rev-vdW-DF2 run on single niobium atom substituted into the tungsten lattice 4.4 Å beneath the (110) face (remark: this method missed its lab check on pure metals) finished: reaction energy ΔE for host + Nb(s) → Nb-substituted host + W(s) = -0.39 eV
rev-vdW-DF2 run on Mg in place of one Ru atom 3.0 Å below the Ru(10-10) surface (remark: this method missed its lab check on pure metals) finished: reaction energy ΔE for host + Mg(s) → Mg-substituted host + Ru(s) = 0.64 eV, segregation energy ΔE_seg referenced to a like site 4.6 Å beneath the surface (negative values favour this site) = -0.01 eV
BEEF-vdW on rescaled rev-vdW-DF2 geometries run on single aluminum atom substituted into the molybdenum lattice 3.0 Å beneath the (100) face (remark: the same calculation in rev-vdW-DF2 missed its lab check on pure metals) finished: reaction energy ΔE for host + Al(s) → Al-substituted host + Mo(s) = -0.69 eV, segregation energy ΔE_seg referenced to a like site 4.6 Å beneath the surface (negative values favour this site) = -0.54 eV
RPBE on rescaled rev-vdW-DF2 geometries run on substitutional Rh atom in the top layer of Ir(111) (remark: the same calculation in rev-vdW-DF2 missed its lab check on pure metals) finished: reaction energy ΔE for host + Rh(s) → Rh-substituted host + Ir(s) = -0.13 eV, segregation energy ΔE_seg referenced to a like site 4.4 Å beneath the surface (negative values favour this site) = -0.05 eV